DFT results

We ran vdW-DF2 on Hf2Zr2C2SO (P2/m) (remark: doubtful: it includes the strain energy of another functional's geometry) and found that its energy relative to the composition-weighted average of Zr4C2SO and Hf4C2SO in their R-3m forms is 2.519 meV atom⁻¹.